DFT results

At the r2SCAN + SOC level, positive charge carriers (holes) in IrSiS (space group P2₁/c, No. 14) (remark: The undoped crystal's own electrons and holes change the coefficient by 10 μV/K or more up to 10¹⁸ per cm³ at 900 K, and the second set's often at heavier doping and lower temperature too. Those values hang on the gap, and on giving electrons and holes the same relaxation time. r2SCAN usually makes a gap too narrow. HSE06 gives these bands a gap of 1.75 eV) shows a Seebeck coefficient at 600 K and a carrier concentration of 1e+18 cm⁻³ of 641 μV/K, a Seebeck coefficient at 600 K and a carrier concentration of 1e+19 cm⁻³ of 445 μV/K, a Seebeck coefficient at 600 K and a carrier concentration of 1e+20 cm⁻³ of 266 μV/K and a Seebeck coefficient at 600 K and a carrier concentration of 1e+21 cm⁻³ of 122 μV/K.
At the HSE06 level, Ca₂ZnPN (space group P2₁/m, No. 11) shows an optical dielectric constant of 6.80, a refr. index of 2.61, a double refraction of 0.269, an optical reflectivity at photon energies below Eg of 0.199 and an αe of 14.7 Å³ per formula unit.
According to r2SCAN+rVV10, indium(II) telluride (space group R3m, No. 160) (600 K) has a median vg (heat carriers, highest-κ direction) of 1.2 km/s and a τ_median of heat carriers along the axis of largest κ of 25 ps.
At the HSE06 + SOC level, positive charge carriers (holes) in Ge₃Sb₄O₁₂ (space group I4̄3d, No. 220) shows a Seebeck coefficient at 300 K and a carrier concentration of 1e+18 cm⁻³ of 678 μV/K, a Seebeck coefficient at 300 K and a carrier concentration of 1e+19 cm⁻³ of 480 μV/K, a Seebeck coefficient at 300 K and a carrier concentration of 1e+20 cm⁻³ of 284 μV/K and a Seebeck coefficient at 300 K and a carrier concentration of 1e+21 cm⁻³ of 99 μV/K.
At the r2SCAN+rVV10 level, Tl2HgSnSe4 (space group I-42m) shows an avg. on-site spring constant k of Tl of 24 N/m, an avg. on-site spring constant k of Hg of 61 N/m, an avg. on-site spring constant k of Sn of 186 N/m and an avg. on-site spring constant k of Se of 85 N/m.
At the r2SCAN + SOC level, electrons in NbGa3 (space group I4/mmm) (remark: The undoped crystal's own electrons and holes change the coefficient by 10 μV/K or more up to 10²¹ per cm³ at 300 K, up to 10²¹ at 600 K and up to 10²¹ at 900 K, and the second set's often at heavier doping and lower temperature too. Those values, of which some even have their sign reversed, hang on the overlap, and on giving electrons and holes the same relaxation time. HSE06 gives these bands no gap) shows a Seebeck coefficient at 900 K and a carrier concentration of 1e+18 cm⁻³ of 7 μV/K, a Seebeck coefficient at 900 K and a carrier concentration of 1e+19 cm⁻³ of 6 μV/K, a Seebeck coefficient at 900 K and a carrier concentration of 1e+20 cm⁻³ of 4 μV/K and a Seebeck coefficient at 900 K and a carrier concentration of 1e+21 cm⁻³ of -18 μV/K.
At the r²SCAN level, Ti₃IrO (space group I4/mcm, No. 140) (remark: In frozen waves, with the same functional and other k-points, the mode nearest to the one at 3 cm⁻¹ lies at 26i, so that frequency is doubtful) shows a pressure coefficient of the highest-frequency mode of 6.6 cm-1/GPa, a Grüneisen parameter γi of the highest-wavenumber mode of 2.40, a lowest Grüneisen parameter among modes from 50 cm-1 upward of 0.61 and a K0 of 208 GPa.
According to r²SCAN, Sr₃ZnPdO₆ (space group R3̄c, No. 167) has a frequency of the highest polar LO mode of 640 cm⁻¹.
According to r2SCAN and r2SCAN+rVV10, Ba₄BiPO (space group I4mm, No. 107) has an optical dielectric constant of 8.02, an ionic dielectric constant ε_ion of 24.8, a refr. index of 2.83, a double refraction of 0.088, an optical reflectivity at photon energies below Eg of 0.229 and an αe of 40.5 Å³ per formula unit.
At the r²SCAN level, Sr₃Ga₃Ge₂NbO₁₄ (space group P321, No. 150) shows a vibrational free energy at 50 K of 67 meV per atom, a vibrational free energy at 100 K of 65 meV per atom, a vibrational free energy at 200 K of 54 meV per atom, a vibrational free energy at 298 K of 36 meV per atom, a vibrational free energy at 600 K of -55 meV per atom and a vibrational free energy at 1000 K of -230 meV per atom.
At the r²SCAN level, cubic perovskite CsHgF₃ shows a constant-volume specific heat (Cv, 298 K) of 0.303 J g⁻¹ K⁻¹.
According to r²SCAN, trithallium phosphate (space group P6₃, No. 173) has a high-frequency edge of the phonon DOS of 1027 cm⁻¹, a highest LO phonon frequency at Γ of 1027 cm⁻¹, an average phonon frequency ⟨ω⟩ of 321 cm⁻¹, a first-moment Debye temperature of 616 K, a largest phonon band gap of 325 cm⁻¹ and a vibrational energy at 0 K of 59.7 meV per atom.